Crystal, System, Functional, Result
aqueous [Cd(C2O4)(H2O)4] complex, "octahedral, singlet, ligand bound by 2 carboxyl O; ligand, in any protonation state: oxalate", B3LYP-D4/C-PCM with no outer waters, bond distance d(O–H) for the H with the most positive atomic charge 0.971 Å; zero-point energy (ZPE) 318.8 kJ mol⁻¹; coordination number of Cd 6
[WO(OH)2(H2O)3]⁺(aq), "distorted octahedron, spin multiplicity 2", B3LYP-D4/C-PCM with no outer waters, bond distance d(O–H) for the H with the most positive atomic charge 0.974 Å; zero-point energy (ZPE) 274.0 kJ mol⁻¹; coordination number of W 6
aqueous [Fe(C2H3N3)(H2O)5]³⁺, "octahedral, sextet, ligand bound by 1 ring N, protonated at ring N; ligand, in any protonation state: 1,2,4-triazole", B3LYP-D4/C-PCM with no outer waters, bond distance d(O–H) for the H with the most positive atomic charge 0.973 Å; zero-point energy (ZPE) 488.9 kJ mol⁻¹; coordination number of Fe 6
[CdCl3(H2O)3]- (solvent: water), "singlet state, distorted octahedral geometry", B3LYP-D4/C-PCM with no outer waters, bond distance d(O–H) for the H with the most positive atomic charge 0.971 Å; zero-point energy (ZPE) 192.2 kJ mol⁻¹; coordination number of Cd 6